Simulation summary

Q: What does DFT (PBEsol) give for the (110) surface of Nb2W6Mo3 [C2/m] (4.4 Å film)?
A: The DOS near EF (about ±0.2 eV) is 1.041 states/eV per atom.

Task: estimate the SCAN+rVV10 result for the (11-20) surface of Mg8LaSb6 [R-3] (8.1 Å film).
Answer: DOS near EF (about ±0.2 eV) 0.298 states/eV per atom

Task: estimate the HSE06 hybrid DFT result for the (100) surface plane of SrNi2Sb2 [P4/nmm, No. 129] (film thickness 6.7 Å).
Answer: DOS near EF (about ±0.2 eV) 0.436 states/eV per atom

Task: estimate the DFT (PBEsol) result for the (100) surface plane of PuMn2Si2 [I4/mmm, No. 139] (film thickness 5.7 Å) (remark: doubtful).
Answer: DOS near EF (about ±0.2 eV) 1.956 states/eV per atom, spin polarization P close to the Fermi level 45.76 % and largest local spin magnetic moment μ_spin 4.987 μB